Calculated properties

Within r2SCAN with HSE06's shift, zirconium tantalum titanium oxide glass (Zr0.59Ta0.34Ti0.07O2.17) (remark: a learned potential made the glass) is found to have a computed Tauc band gap of 4.48 eV and a RI at 633 nm of 2.192.